Simulation summary

At the Boltzmann equation in the hybrid HSE06, with Al's mass set to 69.7 level, Al2GeTe (space group I-42d) (temperature: 300, mass of: Al, mass: 69.7) shows an average lattice thermal conductivity at 300 K from the Boltzmann transport equation (HSE06, mass of one element changed) of 13.51 W/m·K, a κ_L along the highest-κ_L direction with one element's mass modified (BTE, HSE06, 300 K) of 13.63 W/m·K, a lattice thermal conductivity along the least conductive direction at 300 K (BTE, HSE06, atomic mass of one element changed) of 13.27 W/m·K, a phonon thermal conductivity anisotropy (highest/lowest direction) at 300 K from the Boltzmann equation in HSE06, with mass substitution on one element of 1.03, a HSE06-BTE mean phonon thermal conductivity κ_ph at 300 K with no isotope disorder and the mass of one element substituted of 13.86 W/m·K and a HSE06-BTE average phonon linewidth normalized by frequency at 300 K with mass substitution on one element of 0.80 %.

According to r²SCAN+rVV10, CsCuZrS3 (space group Cmcm) (temperature: 300) has a c-axis κ_lat at 300 K from first-principles Boltzmann transport (r²SCAN) of 3.42 W/m·K.

According to r2SCAN meta-GGA, Mg2GeSe4 (space group Pnma) has a r2SCAN-BTE κ_l ∥ a at 300 K of 1.90 W/m·K, a κ_lat,b (300 K, BTE, r2SCAN) of 2.62 W/m·K, a c-axis κ_lat at 300 K from first-principles Boltzmann transport (r²SCAN) of 3.74 W/m·K, a thermal-conductivity-weighted median phonon mean free path at 300 K from r2SCAN BTE calculations of 37.9 nm, a mean κ_lat at 300 K with no phonon–isotope scattering (r2SCAN phonon BTE) of 2.80 W/m·K and a four-phonon (4ph) share of scattering among the phonons responsible for heat transport at 300 K from the Peierls–Boltzmann equation in r2SCAN of 5.8 %.

According to HSE06 hybrid DFT, ZrGe2O6 (space group P42/mnm) has a HSE06 conduction-band complexity factor of 1.2, a HSE06 electron effective mass along the lightest direction of 0.44 m_e, a HSE06 electron effective mass along the heaviest direction of 1.18 m_e, a smallest HSE06-calculated vertical energy difference between the electron band and the next band near the CB edge of 0.08 eV, an assured electron complexity factor (HSE06) of 1.2 and an assured DOS mass m_d* for electrons from HSE06 of 0.84 m_e.

According to optB86b-vdW, CuTl2P (space group R3m) (remark: with spin-orbit coupling) has an energy above the lowest-energy combination of other phases of 68 meV/atom.

According to TASK, AgAlTe2 (space group I-42d) has a TASK-calculated energy separation between the lowest direct gap and the fundamental gap of 0.00 eV.

At the r²SCAN+rVV10 level, the (1-21) surface of Pd13Ge2 (space group P-1) shows a surface energy per unit area of 1.75 J/m^2.

At the isotropic Eliashberg theory in r²SCAN level, Sr2PdAl2 (space group C2/c) shows a T_c (isotropic Migdal–Eliashberg) of 0.3 K.